Simulation summary

* first transition state in the aqueous cleavage of the Si-Sb bond of SiH2(OH)-SbH2 (a cluster model of antimony-doped silicon) by OH⁻ with N(CH3)4⁺, 3 further explicit waters, etchant at 1 mol/L, its parts already together, direct path with no adduct; at this point: Si-O forms, Si-Sb breaks and 2 H transfers: B3LYP-D4/C-PCM Si-Sb distance (bond to the leaving group) 2.698 Å, magnitude of the imaginary frequency 419 cm-1, Si-O distance (forming bond) 2.112 Å, angle between the forming bond and the bond to the leaving group 177 degrees
* P-4m2 phase of Si3Ge with nitrogen substituted for 3.12% of its germanium atoms (3.8×10²⁰ dopants per cm³), ordered alloy, periodic array of neutral dopants, at the undoped r2SCAN lattice, a competing form, site symmetry -42m: r2SCAN meta-GGA (remark: not checked against measurements) energy relative to the preferred form with site symmetry m 0.23 eV, mean nearest-neighbor distance of N 2.045 Å, displacement of N from the lattice site 0.00 Å
* a parallel bilayer of GaS with its upper layer shifted 5/12 of the cell's long diagonal from AbbA AbbA stacking, at -4% biaxial strain, sites lettered from the bottom, anions in capitals, AbbA BccB is at 1/3: r2SCAN+rVV10 (remark: not checked against measurements) energy relative to AbbA BccB stacking 5.93 meV per unit cell, interlayer spacing between the facing atomic planes 3.290 Å, electrostatic potential step (vacuum above minus below) -7.9 mV
* interstitial H near the interface of GeO2 on Ge(111), 5.8 Å into the amorphous GeO2 from interface 1, bonded to 1 O at charge +1, bonded to 1 O at charge -1, Fermi level at the VBM of Ge, against H2 molecules: r2SCAN meta-GGA (remark: one site in one model; the H stays a proton, with its electrons on the stack's own atoms; not checked against measurements) formation energy (charge 0) 1.06 eV
* Ru (P63/mmc), cleavage through a sheet of W on Ru sites in the (0001) plane, 3.95 W per nm² or 1 per 4 primitive cells of the plane, neutral cell, cut between atomic planes 2.13 Å apart: PBEsol on rescaled r2SCAN geometries (remark: the same calculation in r2SCAN missed its lab check) change in the relaxed work of separation per W atom (its segregation energy from the crystal to the new surface, negative if it embrittles) 0.14 eV, relative change in the relaxed work of separation (from the pure crystal's) 1.5 %
* bare (100)-oriented TiN surface, one impact of a neutral 5 eV H atom, incident along the normal, on a line that passes 1.08 Å from N at the top and 1.12 Å from Ti 0.2 Å below the top, slab at 0 K, depths below the host's highest atom, negative above it: r2SCAN molecular dynamics (remark: the total energy wasn't well conserved; one trajectory, not a mean; leaves out the loss to the electrons, which may be larger) kinetic energy of the slab (at 13 fs) 0.61 eV, kinetic energy of the slab (at 15.2 fs) 0.89 eV, kinetic energy of the slab (at 19.7 fs) 1.01 eV, kinetic energy of the slab (at 22 fs) 0.87 eV, kinetic energy of the slab (at 24.3 fs) 0.73 eV, kinetic energy of the slab (at 28.9 fs) 0.51 eV
* non-crystalline In-Zn oxide of metal composition In:Zn = 2:1, Zn atom (bonded to 4 O; to 5 O without the defect; 2.35 Å from the defect) at an O vacancy holding two H (charge 0; as two H on metals; the missing O was bonded to 1 In and 2 Zn; nearest metals Zn at 2.0 Å, In at 2.1 Å, Zn at 2.3 Å, In at 3.4 Å and In at 3.4 Å): r2SCAN meta-GGA (remark: not checked against measurements; a learned potential made the glass; with the core hole its sign may differ) initial-state Zn 1s binding-energy shift (relative to its element's mean in the defect-free film) -0.24 eV, initial-state Zn 1s binding-energy shift (relative to the same atom without the defect) 0.25 eV
* CHC adlayer/Al-terminated D0₂₃-ZrAl3(110), 1.47 nm² cell: rev-vdW-DF2 (remark: not checked against measurements; the surface itself rearranges) mean formation energy per adsorbate (5.4 per nm², against CH4(g) and H2(g)) 2.94 eV, mean formation energy per adsorbate (6.8 per nm², against CH4(g) and H2(g)) 3.06 eV, mean formation energy per adsorbate (8.2 per nm², against CH4(g) and H2(g)) 3.21 eV, mean formation energy per adsorbate (11.6 per nm², against CH4(g) and H2(g)) 3.43 eV